{"formula": "the aqueous cleavage of the Al-Sb bond of Al(OH)2(H2O)-SbH2 (a cluster model of AlSb) by HBr", "case": "3 further explicit waters, etchant at 1 mol/L, its parts already together, a path on which the metal first binds the new group", "xc": "ωB97M-V/SMD//B3LYP-D4", "remark": "this method missed its lab check; the change with temperature is unreliable; the metal has fewer neighbors than in many solids, so may react far more easily than its film; the metal may hold too few waters; ωB97M-V's barriers on metals are below measured ones", "effective activation Gibbs energy at 80 °C (maximum rise above the lowest preceding minimum, reactants included) [kJ mol⁻¹]": 39.8, "log₁₀(k_TST/s⁻¹) per bond (80 °C, [preassociated etchant] = 1 M)": 7.0}
{"formula": "zinc-blende AlAs", "sg": "F-43m", "case": "Li on Al's site, charge -2, no free-carrier scattering, 1e20 defects/cm³", "xc": "PBEsol (partly with r²SCAN force constants) + T-matrix and Boltzmann transport", "remark": "the same calculation in r2SCAN missed its lab check on dopants that give free carriers; the defect's scattering is probably a little low; the change in the bonds probably reaches beyond the atoms calculated", "LTC at 300 K with the defect modelled solely by changes in interatomic force constants [W/mK]": 30.1}
{"formula": "Cu", "sg": "Fm-3m", "case": "neutral Cu vacancy", "xc": "optB86b-vdW on r²SCAN geometries", "remark": "not checked against measurements", "E_form [eV]": 1.14}
{"formula": "the reaction Rh(CF3C(O)CC(CF3)O)* → Rh* + CF3C(O)CC(CF3)O* on Rh(111)", "xc": "harmonic transition-state theory on optB88-vdW//rev-vdW-DF2", "remark": "the same calculation in rev-vdW-DF2 missed its lab check on barriers", "log10 of the forward rate constant in s⁻¹ at 200 °C": 8.3, "log10 of the forward rate constant in s⁻¹ at 300 °C": 9.2, "log10 of the forward rate constant in s⁻¹ at 400 °C": 9.8, "base-10 logarithm of the per-site reverse rate constant in s⁻¹ at 300 °C and unit coverages": 11.4}
{"formula": "decomposition of adsorbed CH3CH2C(O)CCHCHC to adsorbed CH3CH2CO and adsorbed CCHCHC on the Co(0001) surface", "xc": "harmonic transition-state theory on r²SCAN+rVV10//rev-vdW-DF2", "remark": "the same calculation in rev-vdW-DF2 missed its lab check on barriers; its magnetic state may differ from rev-vdW-DF2's", "log10 of the forward rate constant in s⁻¹ at 200 °C": 4.5, "log10 of the forward rate constant in s⁻¹ at 300 °C": 6.0, "log10 of the forward rate constant in s⁻¹ at 400 °C": 7.1, "base-10 logarithm of the per-site reverse rate constant in s⁻¹ at 300 °C and unit coverages": 10.4}
{"formula": "gas-phase dissociative ionization e⁻ + GaMe3(CO) → GaMe2(CO)⁺ + CH3 + 2 e⁻", "xc": "CCSD(T)//ωB97X-D3(BJ)", "remark": "not checked against measurements", "thermochemical threshold at 0 K [eV]": 8.96}
{"formula": "monoclinic HfO2", "case": "nearest-neighbor V_O–F_O pair, at O sites with 4 Hf neighbors (average 2.20 Å) and 3 Hf neighbors (average 2.08 Å), spin moment 1 μB in the +2 charge state and 0 μB in the +1 charge state, with the +2 charge state in a metastable structure", "xc": "DD-r²SCAN", "remark": "the pair isn't bound at some charges; the host also self-traps holes; such barriers missed their lab check, and real ones can be far lower", "ΔE_b for hole capture, q = +1 (classical, from potential energy curves along the configuration coordinate) [eV]": 2.30, "hole capture barrier from Marcus theory (initial charge state +1) [eV]": 2.05}
{"formula": "HBr adsorbed on GaN(0001), with NH2 on three in four of the top Ga atoms and NH3 on the rest", "case": "coverage 0.95 per nm², reacted: split into Br (unbound) and H (on N), 1 Br-H bond opened", "xc": "ωB97M-V//r²SCAN+rVV10", "remark": "not checked against measurements; the slab has an unscreened polarization field", "energy change on reactive adsorption of the gas-phase molecule (negative if exothermic) [eV]": -1.20}